crystal & space group & theory & result \\
\hline
La3Ni3Si & #12 & r2SCAN & number of electrons in occupied 5d states per La atom 2.3; normalized first moment of the occupied La 5d projected density of states about E_F -1.96 eV; number of electrons in occupied 4f states per La atom 0.2; normalized first moment of the occupied La 4f projected density of states about E_F -1.56 eV; number of electrons in occupied 3d states per Ni atom 8.9; normalized first moment of the occupied Ni 3d projected density of states about E_F -1.93 eV \\
Bi2Sn6Se9 & #63 & r²SCAN+rVV10 & number of electrons in occupied 4p states per Se atom 4.5; occupied Se 4p band center relative to the valence band maximum -3.24 eV \\
BaSb2As & #12 & r²SCAN+rVV10 & number of electrons in occupied 4s states per As atom 1.7; normalized first moment of the occupied As 4s projected density of states about E_F -11.41 eV; number of electrons in occupied 4p states per As atom 3.5; normalized first moment of the occupied As 4p projected density of states about E_F -3.76 eV \\
ordered Rb0.25K0.5Li0.25H & #63 & r2SCAN & number of electrons in occupied 4p states per Rb atom 6.0; occupied Rb 4p band center relative to the valence band maximum -10.56 eV; number of electrons in occupied 3p states per K atom 6.0; occupied K 3p band center relative to the valence band maximum -12.73 eV; number of electrons in occupied 1s states per H atom 1.6; occupied H 1s band center relative to the valence band maximum -0.57 eV \\
Ba3Sn2Bi3 & C2/m & r²SCAN+rVV10 & number of electrons in occupied 6s states per Bi atom 1.9; normalized first moment of the occupied Bi 6s projected density of states about E_F -10.59 eV; number of electrons in occupied 6p states per Bi atom 4.0; normalized first moment of the occupied Bi 6p projected density of states about E_F -1.99 eV \\
Sr3PtAg3 & #12 & r2SCAN & number of electrons in occupied 5d states per Pt atom 9.5; normalized first moment of the occupied Pt 5d projected density of states about E_F -2.45 eV; number of electrons in occupied 4d states per Ag atom 9.9; normalized first moment of the occupied Ag 4d projected density of states about E_F -5.00 eV \\
Tl3Mg2UTe6 & #12 & r²SCAN+rVV10 & number of electrons in occupied 5s states per Te atom 1.7; occupied Te 5s band center relative to the valence band maximum -10.40 eV; number of electrons in occupied 5p states per Te atom 4.6; occupied Te 5p band center relative to the valence band maximum -1.86 eV \\
MgCo3Si7 & #167 & r2SCAN & number of electrons in occupied 3d states per Co atom 8.1; normalized first moment of the occupied Co 3d projected density of states about E_F -2.09 eV; number of electrons in occupied 3p states per Si atom 2.8; normalized first moment of the occupied Si 3p projected density of states about E_F -4.71 eV \\
HfZrTiNi3PdAs4 & #6 & r2SCAN & number of electrons in occupied 3d states per Ni atom 8.9; normalized first moment of the occupied Ni 3d projected density of states about E_F -2.22 eV; number of electrons in occupied 4d states per Pd atom 9.1; normalized first moment of the occupied Pd 4d projected density of states about E_F -4.22 eV; number of electrons in occupied 4s states per As atom 1.6; normalized first moment of the occupied As 4s projected density of states about E_F -12.19 eV \\
Rh2IrPt6 & #2 & r2SCAN & number of electrons in occupied 4d states per Rh atom 8.2; normalized first moment of the occupied Rh 4d projected density of states about E_F -2.81 eV; number of electrons in occupied 5d states per Ir atom 7.8; normalized first moment of the occupied Ir 5d projected density of states about E_F -3.34 eV; number of electrons in occupied 5d states per Pt atom 8.9; normalized first moment of the occupied Pt 5d projected density of states about E_F -3.71 eV \\
Au2SnSb & #47 & r2SCAN & number of electrons in occupied 5d states per Au atom 9.6; normalized first moment of the occupied Au 5d projected density of states about E_F -4.88 eV; number of electrons in occupied 5s states per Sn atom 1.8; normalized first moment of the occupied Sn 5s projected density of states about E_F -7.04 eV; number of electrons in occupied 5p states per Sn atom 2.5; normalized first moment of the occupied Sn 5p projected density of states about E_F -3.46 eV \\
Ta8NbMo2 & #12 & r2SCAN & number of electrons in occupied 5d states per Ta atom 4.0; normalized first moment of the occupied Ta 5d projected density of states about E_F -1.85 eV; number of electrons in occupied 4d states per Nb atom 4.4; normalized first moment of the occupied Nb 4d projected density of states about E_F -1.70 eV; number of electrons in occupied 4d states per Mo atom 5.4; normalized first moment of the occupied Mo 4d projected density of states about E_F -1.95 eV \\
Ba6AgAu2 & #58 & r2SCAN & number of electrons in occupied 5p states per Ba atom 6.0; normalized first moment of the occupied Ba 5p projected density of states about E_F -14.73 eV; number of electrons in occupied 4d states per Ag atom 9.9; normalized first moment of the occupied Ag 4d projected density of states about E_F -5.25 eV; number of electrons in occupied 5d states per Au atom 9.8; normalized first moment of the occupied Au 5d projected density of states about E_F -4.91 eV \\
Gd2Pd2O7 & #227 & r2SCAN & number of electrons in occupied 2p states per O atom 4.8; occupied O 2p band center relative to the valence band maximum -2.77 eV \\
Cs2RbKF4 & P2/m & r2SCAN & number of electrons in occupied 5p states per Cs atom 5.9; occupied Cs 5p band center relative to the valence band maximum -5.38 eV; number of electrons in occupied 4p states per Rb atom 6.0; occupied Rb 4p band center relative to the valence band maximum -7.46 eV; number of electrons in occupied 3p states per K atom 6.0; occupied K 3p band center relative to the valence band maximum -10.22 eV \\
Sc2ON & #15 & r2SCAN & number of electrons in occupied 3d states per Sc atom 1.5; normalized first moment of the occupied Sc 3d projected density of states about E_F -4.26 eV; number of electrons in occupied 2p states per O atom 5.0; normalized first moment of the occupied O 2p projected density of states about E_F -6.86 eV; number of electrons in occupied 2p states per N atom 4.2; normalized first moment of the occupied N 2p projected density of states about E_F -4.72 eV \\